First-principles data

[TASK on r2SCAN geometries] F-43m phase of BP with Mg-for-B substitution at 3.12% of the B positions (doping level 1.3×10²¹ cm⁻³), periodic array of neutral dopants, at the undoped r2SCAN lattice, no spin-orbit coupling (remark: not checked against measurements): E_VBM − EF = 0.299 eV, energy difference between the conduction band edge and the Fermi level (Ec − EF) = 1.555 eV
[LAK on r2SCAN geometries] CdTe (space group F-43m) doped with 9.0×10²⁰ cm⁻³ As occupying 6.25% of the Te sublattice, periodic array of neutral dopants, at the undoped r2SCAN+rVV10 lattice, no spin-orbit coupling (remark: not checked against measurements): valence band maximum relative to the Fermi level in the undoped crystal with the same hole density and a uniform neutralising background = 0.195 eV
[TASK on r2SCAN geometries] BAs (space group F-43m) doped with 5.7×10²⁰ cm⁻³ Be occupying 1.56% of the B sublattice, periodic array of neutral dopants, at the undoped r2SCAN lattice, no spin-orbit coupling (remark: not checked against measurements): valence band maximum relative to the Fermi level in the undoped crystal with the same hole density and a uniform neutralising background = 0.285 eV
[HSE06 on r2SCAN+rVV10 geometries] γ-InSe (R3m) with Cd on 3.12% of the In sites (5.3×10²⁰ cm⁻³), bulk layered crystal, periodic array of neutral dopants, site beside 3 Se and 1 In (in its layer's lower half, along z), at the undoped r2SCAN+rVV10 lattice, site symmetry 3m, no spin-orbit coupling (remark: not checked against measurements; another form is close in energy, and other methods may prefer it): valence band maximum relative to the Fermi level in the undoped crystal with the same hole density and a uniform neutralising background = 0.333 eV
[HSE06 on r2SCAN geometries] cubic BN (F-43m) with Be on 3.12% of the B sites (2.7×10²¹ cm⁻³), periodic array of neutral dopants, at the undoped r2SCAN lattice, no spin-orbit coupling (remark: not checked against measurements): E_VBM − EF = 0.314 eV, energy difference between the conduction band edge and the Fermi level (Ec − EF) = 5.993 eV
[LAK on r2SCAN geometries] ZnTe (space group F-43m) doped with 5.6×10²⁰ cm⁻³ N occupying 3.12% of the Te sublattice, periodic array of neutral dopants, at the undoped r2SCAN+rVV10 lattice, no spin-orbit coupling (remark: not checked against measurements): Fermi level depth below the valence band maximum (undoped host, rigid-band approximation, same hole concentration) = 0.161 eV, N(EF) of the undoped host with rigid bands at the same hole concentration = 5.2e+21 per eV per cm³
[TASK on r2SCAN geometries] Ga-doped Si3Ge (P-4m2, 0.521% of Si sites substituted, 1.9×10²⁰ cm⁻³), ordered alloy, periodic array of neutral dopants, site beside 2 Si and 2 Ge, at the undoped r2SCAN lattice, site symmetry mm2, no spin-orbit coupling (remark: not checked against measurements; another form is close in energy, and other methods may prefer it): Fermi level depth below the valence band maximum (undoped host, rigid-band approximation, same hole concentration) = 0.138 eV, N(EF) of the undoped host with rigid bands at the same hole concentration = 2.3e+21 per eV per cm³
[HSE06 on r2SCAN geometries] In-doped Si3Ge (P-4m2, 3.12% of Ge sites substituted, 3.8×10²⁰ cm⁻³), ordered alloy, periodic array of neutral dopants, at the undoped r2SCAN lattice, no spin-orbit coupling (remark: not checked against measurements): valence band maximum relative to the Fermi level in the undoped crystal with the same hole density and a uniform neutralising background = 0.186 eV
[TASK on r2SCAN geometries] GaP (space group F-43m) doped with 7.7×10²⁰ cm⁻³ Zn occupying 3.12% of the Ga sublattice, periodic array of neutral dopants, at the undoped r2SCAN lattice, no spin-orbit coupling (remark: not checked against measurements): E_VBM − EF = 0.220 eV, energy difference between the conduction band edge and the Fermi level (Ec − EF) = 2.556 eV
[HSE06 on r2SCAN geometries] GaP (space group F-43m) doped with 7.7×10²⁰ cm⁻³ Cd occupying 3.12% of the Ga sublattice, periodic array of neutral dopants, at the undoped r2SCAN lattice, no spin-orbit coupling (remark: not checked against measurements): valence band maximum relative to the Fermi level in the undoped crystal with the same hole density and a uniform neutralising background = 0.223 eV
[TASK on r2SCAN geometries] InSb (F-43m) with Zn on 1.56% of the In sites (2.3×10²⁰ cm⁻³), periodic array of neutral dopants, at the undoped r2SCAN+rVV10 lattice, no spin-orbit coupling (remark: not checked against measurements): valence band maximum relative to the Fermi level in the undoped crystal with the same hole density and a uniform neutralising background = 0.134 eV
[LAK on r2SCAN geometries] AlP (space group F-43m) doped with 7.6×10²⁰ cm⁻³ C occupying 3.12% of the P sublattice, periodic array of neutral dopants, at the undoped r2SCAN lattice, no spin-orbit coupling (remark: not checked against measurements): Fermi level depth below the valence band maximum (undoped host, rigid-band approximation, same hole concentration) = 0.129 eV, N(EF) of the undoped host with rigid bands at the same hole concentration = 8.6e+21 per eV per cm³
[TASK on r2SCAN geometries] ZnTe (space group F-43m) doped with 2.8×10²⁰ cm⁻³ P occupying 1.56% of the Te sublattice, periodic array of neutral dopants, at the undoped r2SCAN+rVV10 lattice, no spin-orbit coupling (remark: not checked against measurements): valence band maximum relative to the Fermi level in the undoped crystal with the same hole density and a uniform neutralising background = 0.104 eV
[r²SCAN] InAlP2 (P-4m2) with C on 6.25% of the P sites (1.4×10²¹ cm⁻³), ordered alloy, periodic array of neutral dopants, at the undoped r2SCAN lattice, no spin-orbit coupling (remark: not checked against measurements): E_VBM − EF = 0.285 eV, energy difference between the conduction band edge and the Fermi level (Ec − EF) = 2.193 eV
[TASK on r2SCAN geometries] BAs (F-43m) with Be on 3.12% of the B sites (1.1×10²¹ cm⁻³), periodic array of neutral dopants, at the undoped r2SCAN lattice, no spin-orbit coupling (remark: not checked against measurements): E_VBM − EF = 0.426 eV, energy difference between the conduction band edge and the Fermi level (Ec − EF) = 1.949 eV
[r²SCAN] BP (space group F-43m) doped with 6.7×10²⁰ cm⁻³ Si occupying 1.56% of the P sublattice, periodic array of neutral dopants, at the undoped r2SCAN lattice, no spin-orbit coupling (remark: not checked against measurements): Fermi level depth below the valence band maximum (undoped host, rigid-band approximation, same hole concentration) = 0.229 eV, N(EF) of the undoped host with rigid bands at the same hole concentration = 4.5e+21 per eV per cm³
[r²SCAN] B-doped Si3Ge (P-4m2, 0.521% of Si sites substituted, 1.9×10²⁰ cm⁻³), ordered alloy, periodic array of neutral dopants, site beside 4 Si, at the undoped r2SCAN lattice, site symmetry -42m, no spin-orbit coupling (remark: not checked against measurements; another form is close in energy, and other methods may prefer it): Fermi level depth below the valence band maximum (undoped host, rigid-band approximation, same hole concentration) = 0.124 eV, N(EF) of the undoped host with rigid bands at the same hole concentration = 2.6e+21 per eV per cm³
[TASK on r2SCAN geometries] ZnSe (space group F-43m) doped with 3.4×10²⁰ cm⁻³ Li occupying 1.56% of the Zn sublattice, periodic array of neutral dopants, at the undoped r2SCAN lattice, no spin-orbit coupling (remark: not checked against measurements): valence band maximum relative to the Fermi level in the undoped crystal with the same hole density and a uniform neutralising background = 0.092 eV
[r²SCAN] F-43m phase of InP with Hg-for-In substitution at 6.25% of the In positions (doping level 1.2×10²¹ cm⁻³), periodic array of neutral dopants, at the undoped r2SCAN+rVV10 lattice, no spin-orbit coupling (remark: not checked against measurements): valence band maximum relative to the Fermi level in the undoped crystal with the same hole density and a uniform neutralising background = 0.271 eV
[r²SCAN] InP (space group F-43m) doped with 6.1×10²⁰ cm⁻³ Mn occupying 3.12% of the In sublattice, periodic array of neutral dopants, at the undoped r2SCAN+rVV10 lattice, site symmetry -43m, no spin-orbit coupling (remark: not checked against measurements): valence band maximum relative to the Fermi level in the undoped crystal with the same hole density and a uniform neutralising background = 0.175 eV
[r²SCAN] F-43m phase of AlSb with Cd-for-Al substitution at 6.25% of the Al positions (doping level 1.1×10²¹ cm⁻³), periodic array of neutral dopants, at the undoped r2SCAN+rVV10 lattice, no spin-orbit coupling (remark: not checked against measurements): Fermi level depth below the valence band maximum (undoped host, rigid-band approximation, same hole concentration) = 0.272 eV, N(EF) of the undoped host with rigid bands at the same hole concentration = 6.2e+21 per eV per cm³
[r²SCAN] c-Si (Fd-3m) at a substitutional Be doping level of 3.9×10²⁰ cm⁻³ (atomic fraction 0.781%), periodic array of neutral dopants, at the undoped r2SCAN lattice, no spin-orbit coupling (remark: not checked against measurements): E_VBM − EF = 0.217 eV, energy difference between the conduction band edge and the Fermi level (Ec − EF) = 0.902 eV
[LAK on r2SCAN geometries] BAs (F-43m) with Ge on 6.25% of the As sites (2.3×10²¹ cm⁻³), periodic array of neutral dopants, at the undoped r2SCAN lattice, no spin-orbit coupling (remark: not checked against measurements; the Fermi level is uncertain): E_VBM − EF = 0.544 eV, energy difference between the conduction band edge and the Fermi level (Ec − EF) = 2.165 eV
[TASK on r2SCAN geometries] 4H-SiC (P63mc) with a substitutional Be concentration of 1.3×10²¹/cm³ (2.78% of Si lattice sites), periodic array of neutral dopants, site beside 4 C (hexagonal), at the undoped r2SCAN lattice, site symmetry 3m, no spin-orbit coupling (remark: not checked against measurements; another form is close in energy, and other methods may prefer it): valence band maximum relative to the Fermi level in the undoped crystal with the same hole density and a uniform neutralising background = 0.319 eV